Within DFT (PBEsol), MnP-type PdSi (space group Pnma) (-2.4% uniaxial strain along [001]) is found to have a lowest zone-centre optic mode frequency (negative when imaginary) of 91.63 cm⁻¹.
Within DFT (r2SCAN), KCl₂F (space group P4/mmm) is found to have a calculated E_g^dir of 2.644 eV.
Ta₃W (space group Pm3̄n) was studied in DFT (LDA), where its average volume per atom equals 17.1 Å³/atom.
Within DFT (PBEsol), Y₂ScInN₄ (space group Cmmm) (ε = -3% along [010], all other strain components zero) is found to have an energy relative to the unstrained structure of 12.78 meV/atom and a uniaxial stress σ (positive in tension) of -10.70 GPa.
TiNiIrSn (space group I4̄m2) was studied in DFT (LDA), where its net spin moment equals 0.00 Bohr magnetons per atom.
Ga₃AlPAs₃ (space group Amm2) was studied in PBEsol+D3(BJ) (remark: without LO-TO splitting), where its ω_max(Γ) equals 385 cm⁻¹.
Within DFT (r2SCAN), Sc₄InN₅ (space group I4/m) is found to have a calculated energy band gap of 1.32 eV.
Within revTPSS, Cd₂SnGeP₄ (space group I4̄) (remark: doubtful: it includes the strain energy of another functional's geometry) is found to have a heat of formation of -0.05 eV per atom.
Sr6SnGeO2 (space group Fm-3m) was studied in hybrid DFT (HSE06), where its calculated energy band gap equals 0.21 eV.
Within HSE12, V4CN3 (space group P2/m) is found to have a calculated energy band gap of 0.00 eV.
Ba₄Cu₂AsP (space group P2/m) was studied in HISS (remark: doubtful), where its electron band mass equals 0.36 m_0.
Rb₂CdF₆ (space group Fm3̄m) was studied in DFT (LDA), where its lowest zone-centre optic mode frequency (negative when imaginary) equals 96.89 cm⁻¹.
Within PET-OMat-S (machine-learned potential), Nb₄C₃ (space group R3m) is found to have a heat of formation of -0.51 eV per atom.
Within hybrid DFT (HSE06), Sc₄AuCu₃ (space group P4/mmm) (constrained to the Sc₄AuZn₃ lattice) is found to have a density of electronic states g(E) within roughly 0.2 eV on either side of the Fermi level of 0.591 states/eV per atom.
CaY₃ (space group P6̄m2) was studied in PET-OMat-S (machine-learned potential), where its average volume per atom equals 34.5 Å³/atom.
Within CAM-B3LYP, cadmium selenide (CdSe) (space group I4/m) is found to have a lowest zone-centre optic mode frequency (negative when imaginary) of 33.29 cm⁻¹.
Within DFT (PBEsol), tricobalt nitride (Co₃N) (space group P6̄m2) (remark: without LO-TO splitting) is found to have an ω_max(Γ) of 553 cm⁻¹.
Within hybrid DFT (HSE06), Sc₂GaAlN₄ (space group P4/mmm) is found to have a calculated E_g^dir of 1.943 eV.
V2RhSi2 (space group P4/mbm) (on the lattice of Ti2RhSi2) was studied in hybrid DFT (HSE06), where its density of electronic states g(E) within roughly 0.2 eV on either side of the Fermi level equals 0.188 states/eV per atom, its spin polarization around the Fermi energy equals -52.67 % and its largest local magnetic moment (spin contribution) equals 1.530 μB.
Within hybrid DFT (HSE06), Ge3Sn2SeTe4 (space group I4mm) is found to have an average volume per atom of 28.6 Å³/atom.
BiAsO4 (space group I41/a) (-1% biaxial strain in the (110) plane) was studied in PET-OMat-S (machine-learned potential), where its energy relative to the unstrained structure equals 1.486 meV/atom and its mean in-plane normal stress in the tension-positive convention equals -1.891 GPa.
Within AM05, NaBa2AgBr6 (space group R3) (at 1 GPa) is found to have an average volume per atom of 33.1 Å³/atom.
Hf₃Si₂ (space group P4/mbm) (ε_biax = -3% in the (110) plane) was studied in MACE-MPA-0 (machine-learned potential), where its lowest zone-centre optic mode frequency (negative when imaginary) equals 89.95 cm⁻¹.
Within vdW-DF3-opt2, CaRhNiSi2 (space group I-4m2) (+2.4% uniaxial strain along [110]) is found to have an average volume per atom of 16.0 Å³/atom.